Computed values

beta-Ga2O3 (#12), Os_Ga defect, charge +1, spin 1, on the Ga site with 6 O at a mean 2.00 Å, about Cs symmetry, nucleus: O with 2 Ga at 1.86 to 1.97 Å and 1 Os at 1.99 Å, 1.99 Å from the atom with the most spin, mean of 2 alike
functional: PBEsol on HSE06 geometries
isotropic hyperfine parameter a for ¹⁷O: -3.87 MHz
¹⁷O anisotropic HFCC A_aniso (A∥ = A_iso + 2A_aniso): -7.80 MHz
¹⁷O quadrupole coupling constant: 4.43 MHz
N↑ − N↓ in the atom's Voronoi cell: 0.102 electrons

GaP, As_Ga defect, charge -1, spin 1/2, about C3v symmetry, nucleus: P with 3 Ga at 2.33 to 2.35 Å and 1 As at 2.42 Å, 2.42 Å from the atom with the most spin, mean of 3 alike
functional: r²SCAN on HSE06 geometries
remark: the isotropic part lacks core polarization
A_iso(³¹P): 112 MHz
³¹P dipolar HFC A_dip (A∥ = A_iso + 2A_dip): 40.0 MHz

amorphous Ga-Zn oxide (Ga:Zn = 5:1), O atom (bonded to 2 Ga and 2 Zn; 3.89 Å from the defect) at an O vacancy with one H 2.0 Å away (charge -1; as H on metal; the missing O was bonded to 3 Ga; the metals nearest to the vacant site are Ga at 1.2 Å, Ga at 1.5 Å, Ga at 2.9 Å, Ga at 3.3 Å and Ga at 3.5 Å)
functional: HSE06 on r²SCAN geometries
remark: such values missed their lab check; a learned potential made the glass; metals trap two of the electrons; includes a lasting rearrangement of the glass
oxygen-17 quadrupolar coupling C_Q: 4.63 MHz

monoclinic HfO2 (P21/c), Sr on Hf's site next to W on Hf's site, charge +1, spin 1/2, about C1 symmetry, nucleus: O with 2 Hf at 2.03 to 2.08 Å, 1 O at 2.07 Å and 1 Sr at 2.37 Å, with the most spin
functional: HSE06
remark: this charge is never the stable one
isotropic hyperfine parameter a for ¹⁷O: -56.8 MHz
¹⁷O anisotropic HFCC A_aniso (A∥ = A_iso + 2A_aniso): -86.7 MHz
¹⁷O quadrupole coupling constant: -8.40 MHz
asymmetry parameter η: 0.29
N↑ − N↓ in the atom's Voronoi cell: 0.529 electrons
s contribution to the site's PAW-sphere spin magnetisation: 0.011 electrons

bare GaAs(110), Xe atom (no bond to the surface) of reacted XeF2 (split into Xe (with no bond to the surface), F (on Ga) and F (on As)), coverage 0.74 per nm²
functional: r²SCAN ΔSCF on r²SCAN+rVV10 geometries
remark: not checked against measurements; other products may be lower
Xe 3d5/2 chemical shift referenced to the xenon atom bonded to 2 F in the free XeF2 molecule: -4.45 eV
initial-state component of the Xe 3d5/2 binding energy shift with respect to Xe coordinated by 2 F atoms in gaseous XeF2: -2.66 eV
Xe 3d5/2 BE shift due to final-state effects, referenced to Xe with 2 bonded F neighbors in XeF2 vapor: -1.79 eV

the reactant complex of the gas-phase ligand exchange HfI4 + Ga(CH3)3 → Hf(CH3)I3 + Ga(CH3)2I, singlet
functional: ωB97X-D3(BJ)
entropy change from the isolated reactants at 298 K and 1 bar: -190.0 J/(mol K)
length of the additional Hf-Ga bond between the two reactants: 2.79 Å
MBO(Hf–Ga) for the additional bond between reactants 1 and 2: 0.19
length of the additional Hf-C bond between the two reactants: 2.66 Å
MBO(Hf–C) for the additional bond between reactants 1 and 2: 0.34
Hirshfeld group charge Q of the atoms originating from the first reactant: -0.10 e

α-Al2O3 (R-3c), C on Al's site, charge +1, C relaxed off the site
functional: PBEsol (partly with r²SCAN force constants) + T-matrix
remark: not checked against measurements; the defect's scattering is probably a little low; a charged defect's resonance can depend on the cell's size
lowest resonance frequency in phonon scattering from the phase shifts, including broad resonances: 7.1 THz

WCl5 on hydroxylated wz-ZnO(0001) with 5.6 nm⁻² bridging OH, 0.92 intact molecules per nm²
functional: HSE06-D3//r²SCAN+rVV10
remark: not checked against measurements; the slab has an unscreened polarization field; at best metastable, as a reacted form is lower in r2SCAN+rVV10; a bond of the surface opens
adsorption energy, negative when adsorption is favourable: -5.07 eV

reaction Co(tmeda)(C2H4)Cl* → Co(tmeda)Cl* + C2H4* on Co(0001), tmeda: tetramethylethylenediamine
functional: harmonic transition-state theory on RPBE//rev-vdW-DF2
remark: a bond is so stretched that an adsorbate may be little more than its pieces; only an estimate, as no saddle converged
log10(k_f/s⁻¹) at 200 °C: 12.8
log10(k_f/s⁻¹) at 300 °C: 12.7
log10(k_f/s⁻¹) at 400 °C: 12.6

the reaction SiH4* + Br* → SiH3* + HBr* on Si/Ti-terminated C54-TiSi2(131) (axes a < b < c)
functional: optB88-vdW//rev-vdW-DF2
remark: not checked against measurements
ΔE_r (each adsorbed species calculated separately): 1.19 eV

one Ar atom on free-standing graphene with a four-atom hole (one C and its three neighbours)
functional: rev-vdW-DF2 on r²SCAN+rVV10 geometries
remark: r2SCAN+rVV10 missed its lab check on the few such cases measured; assumes that the spin changes freely; partly strain, at r2SCAN+rVV10's lattice constant
translocation barrier measured from the physisorption minimum: 5.17 eV

hexagonal La2O3, Si_La-Zr_La complex, charge +2, C1 but nearly Cs symmetry, local vibrational mode: the 4th highest of 4 found about its light atoms
functional: r²SCAN
remark: its lab check passed, but had no case like this
harmonic vibrational frequency: 776 cm⁻¹
ω_harm (defect ²⁸Si → ³⁰Si): 769 cm⁻¹

NbAl3 (#139), D0₂₂, [001] uniaxial compression, all other stress components zero
functional: r²SCAN
minimum Christoffel stiffness over all directions and polarizations (14% strain in compression): 28.4 GPa

Mg substituting for one Si atom at a depth of 0.7 Å in Si/Ti-terminated TiSi(210), setting with a > c > b, off-site relaxation of Mg
functional: r²SCAN+rVV10 on rescaled rev-vdW-DF2 geometries
remark: the same calculation in rev-vdW-DF2 missed its lab check on pure metals
Mg-for-Si substitution energy vs. solid magnesium and silicon: 2.54 eV
energy of the impurity at this site relative to the same kind of site 5.0 Å deep (negative means more stable here): -0.25 eV

gallium zinc oxide (amorphous, 1 Ga per 1 Zn), Ga atom (neighbours O at 1.82, 1.93 and 1.94 Å; H at 1.54 Å; nearest metal Zn at 3.09 Å; 1.54 Å from the defect) at an O vacancy holding one H (charge +1; as H on metal; the missing O was bonded to 2 Ga and 1 Zn; nearest metals Ga at 1.8 Å, Ga at 2.7 Å, Zn at 3.0 Å, Zn at 3.5 Å and Ga at 3.6 Å)
functional: HSE06 ΔSCF on r²SCAN geometries
remark: not checked against measurements; a learned potential made the glass; without the cell's charged background, about 0.2 eV higher per unit of positive charge
Ga 2p XPS binding energy shift vs. the mean over Ga atoms in the defect-free film: 0.44 eV

β-phase Si3N4(0001) with surface densities of 6.0 nm⁻² for fluorine and 6.0 nm⁻² for NH, top Si atom (originally bonded to 3 N and 1 F) carrying 1 OH (the surface has 1 F fewer), 1.50 nm² slab cell
functional: r²SCAN+rVV10
atoms-in-molecules (AIM) Bader charge of Si: 3.25 e
net Bader charge of all ligands: -0.85 e
outward displacement of the Si atom: 0.04 Å
minimum bond length of the Si atom to the surface: 1.70 Å
no. of Si-surface bonds left: 3

one Se atom on free-standing monolayer h-BN with a 21.8° tilt boundary of pentagons and heptagons, with N-N bonds, the relaxed defect's two sides differ, and one is called the upper
functional: r²SCAN+rVV10
remark: r2SCAN+rVV10 missed the one such barrier measured; bonds of the sheet break open
energy at the permeation saddle point (free-atom limit taken as zero): 2.68 eV
transmission transition-state energy referenced to the adsorbed atom on the undefected layer: 3.13 eV

Ru(chd)(CO)3 adsorbed on Al/Ru-terminated RuAl(110), chd: 1,3-cyclohexadiene
functional: detailed balance with unit sticking on RPBE//rev-vdW-DF2
remark: the same calculation in rev-vdW-DF2 missed its lab check on binding energies
log10 k_des (s⁻¹) at 200 °C: 6.4
log10 k_des (s⁻¹) at 300 °C: 8.9
log10 k_des (s⁻¹) at 400 °C: 10.6

Si2H6 adsorbed on Ni-terminated δ-Ni2Si(100) (axes b < a < c) precovered with 5.7 CO per nm², 1.05 nm² cell
functional: RPBE//rev-vdW-DF2
remark: the same calculation in rev-vdW-DF2 missed its lab check on clean surfaces; an adsorbate has partly split; it may split as it lands
surface binding energy of the adsorbate, E_b (negative if bound): -0.09 eV
change in E_ads with respect to the pristine surface (positive = less strongly bound): 1.97 eV

the aqueous cleavage of the Ti-O bond of Ti(OH)3-OTi(OH)3 (a cluster model of TiO2) by F⁻, 6 further explicit waters, etchant at 1 mol/L, an alternative to the lowest path found, a path on which the metal first binds the new group
functional: LC-ωPBE-D3(BJ)/SMD//B3LYP-D4
remark: this method missed its lab check; the metal has fewer neighbors than in many solids, so may react far more easily than its film; the metal may hold too few waters; ωB97M-V's barriers on metals are below measured ones; forms with a further bridge, which can be much lower, were left out
Gibbs free energy barrier at 25 °C (largest rise from the reactants or any preceding minimum): 38.7 kJ/mol

WSi2 (I4/mmm), Ga migration by the interstitial mechanism
functional: RPBE on r²SCAN geometries
remark: not checked against measurements; may not be converged with the cell's size; a lower, disordered structure isn't counted
formation energy of the highest transition state for Ga migration, referenced to bulk Ga: 6.73 eV

amorphous In-Zn oxide (In:Zn = 5:1), O atom (of a hydroxyl; neighbours Zn at 2.02 Å (which has 4 O), In at 2.18 Å (6 O), In at 2.37 Å (6 O); H at 0.992 Å; 0.99 Å from the defect) at interstitial H (charge +1; as a hydroxyl; nearest metals Zn at 2.4 Å, In at 2.6 Å, In at 2.7 Å, In at 3.0 Å and In at 3.1 Å)
functional: r²SCAN
remark: such values missed their lab check; a learned potential made the glass
oxygen-17 quadrupolar coupling C_Q: -4.64 MHz
electric field gradient asymmetry parameter: 0.57

[Mn(C2H6O7P2)(H2O)4]⁺(aq), octahedral, quintet, ligand bound by 2 phosphoryl O, protonated at alcohol O and phosphoryl O ×2; ligand, in any protonation state: 1-hydroxyethane-1,1-diphosphonate
functional: B3LYP-D4/C-PCM with 12 explicit outer waters
mean length of the Mn–O bonds to the ligand's phosphoryl donors: 1.885 Å
mean bond length ⟨Mn–O_w⟩: 2.122 Å
number of hydrogen bonds accepted from the solute by outer-shell water molecules: 9
number of solute–outer water hydrogen bonds with the solute as acceptor: 6

indium zinc oxide (amorphous, 1 In per 2 Zn), O atom (bonded to 1 In and 3 Zn; 3.23 Å from the defect) at an O vacancy holding one H (charge -1; as H on metal; the missing O was bonded to 1 In and 3 Zn; nearest metals Zn at 1.9 Å, Zn at 2.1 Å, In at 2.3 Å, Zn at 2.4 Å and Zn at 2.8 Å)
functional: r²SCAN
remark: such values missed their lab check; a learned potential made the glass; it may ionize in a larger cell; metals trap two of the electrons, and in HSE06 such forms are almost never as stable as charge +1
oxygen-17 quadrupolar coupling C_Q: -2.49 MHz
electric field gradient asymmetry parameter: 0.86